RPBE//rev-vdW-DF2 run on HCO(ads) → CO(ads) + H(ads) on the Ru(0001) surface (remark: not checked against measurements) finished: reaction energy (each species adsorbed separately) = -1.28 eV
r²SCAN+rVV10//rev-vdW-DF2 run on reaction Ni(acac)* + O* → Ni(CH3C(O)CHC(CH2)O)* + OH* on Ni(111), acac: acetylacetonate (remark: this method puts whole depositions too far uphill) finished: reaction energy (each species adsorbed separately) = -0.37 eV
r²SCAN+rVV10//rev-vdW-DF2 run on the reaction MoCp(CO)(NO)* → MoCp(NO)* + CO* on Mo(110) (remark: this method puts whole depositions too far uphill) finished: reaction energy (each species adsorbed separately) = 0.84 eV
optB88-vdW//r²SCAN+rVV10 run on model ruthenium native oxide, disordered RuO2 on Ru(0001), OH density 3.8 per nm², reaction O-H* + MoOCl4 → O-MoOCl3* + HCl, 1.57 nm² cell (remark: not checked against measurements; its electronic state is in doubt; one patch of a glass that a learned potential made; other bonds change too) finished: reaction energy (from the separated reactants to the adsorbed products) = -1.72 eV, reaction energy (from the separated reactants to the separated products) = -1.20 eV, desorption energy of the gaseous product = 0.52 eV
r²SCAN+rVV10 run on bare (110) face of tungsten, reaction [S]* + HfCl4 → Cl* + [S]HfCl3* at a full inhibitor layer of 1,2-ethanedithiol (bound by ethanedithiol → C2H4* + 2 S* + H2; 2.0 per nm²), 1.48 nm² cell (remark: not checked against measurements) finished: reaction energy (from the separated reactants to the adsorbed products) = -1.16 eV, reaction energy (from the separated reactants to the separated products) = 3.19 eV
RPBE//rev-vdW-DF2 run on step TiF4* + H* → TiF3* + HF* on the Al-terminated γ-TiAl(110) surface (remark: this method puts whole depositions too far uphill; may include the slab's own magnetism) finished: reaction energy (each species adsorbed separately) = 2.24 eV
optB88-vdW//rev-vdW-DF2 run on SiFN(CH3)2_ad → SiN(CH3)2_ad + F_ad on RhSi(011) (MnP-type, Si-terminated, axes b < a < c) (remark: not checked against measurements) finished: reaction energy (each species adsorbed separately) = 0.36 eV
r²SCAN+rVV10//rev-vdW-DF2 run on CF3C(O)CO(ads) → CC(CF3)O(ads) + O(ads) on the Rh(211) surface (remark: not checked against measurements; the slab's lower magnetic state isn't used) finished: reaction energy (each species adsorbed separately) = -0.57 eV
optB88-vdW//r²SCAN+rVV10 run on a-SiO2 with a surface OH coverage of 4.1 per nm², reaction [C7H17NO2Si]H* + Ru(EtCp)2 → [C7H17NO2Si]Ru(EtCp)* + EtCpH (Ru(EtCp)2 = bis(ethylcyclopentadienyl)ruthenium) at a full inhibitor layer of (3-aminopropyl)triethoxysilane (bound by APTES + H* → SiC7H18NO2* + C2H6O; 1.4 per nm²), less one molecule per cell,, 1.45 nm² cell (remark: not checked against measurements; one patch of a glass that a learned potential made; other bonds change too; the separated products may be too high; the slab has a lower form) finished: reaction energy (from the separated reactants to the separated products) = 2.31 eV
rev-vdW-DF2//r²SCAN+rVV10 run on germanium monolayer on silicon (001)-(2×1), hydrogen-passivated away from the reaction site, reaction AsHC(CH3)3* → AsH2* + CH2C(CH3)2(g) (β-hydride elimination; the group's β H atom goes to the As atom that bore the alkyl) at the two atoms of one dimer (Ge-AsHC(CH3)3 and Ge-H), 2.36 nm² cell (remark: not checked against measurements) finished: reaction energy (to the separated products) = 1.08 eV, reaction energy (to the adsorbed products, before desorption) = 0.90 eV, desorption energy of the gaseous product = 0.17 eV
PBE0-D3(BJ) on r²SCAN+rVV10 geometries run on Si27C18O45H54 model of organosilicate glass (SiCOH) with a methyl-to-silicon ratio of 2:3, reaction Si-O + H2S → Si-SH + H-O of one molecule with one Si-O bond, lowest found in a search over such bonds (remark: the same calculation in r2SCAN+rVV10 missed its lab check on reaction energies; the glass is a bond-switching model) finished: reaction energy (from the free gas and the empty glass, negative if favourable) = 0.12 eV
r²SCAN+rVV10//rev-vdW-DF2 run on CH2CC(ads) → CHCC(ads) + H(ads) on Al3Sc(111) with mixed Al/Sc termination (remark: not checked against measurements) finished: reaction energy (each species adsorbed separately) = -0.39 eV